Computed values

Compound, Symmetry, Method, Theoretical band gap [eV]
ZrTi3Ag4, "P4mm, no. 99", HISS, 0.00